Computed values

Formula & Space group & Method & Calculated smallest direct gap [eV] & Bandgap calculated with spin–orbit coupling (SOC) [eV] \\
\hline
ThMgAsN & R-3m & r²SCAN & 1.71 & 1.54 \\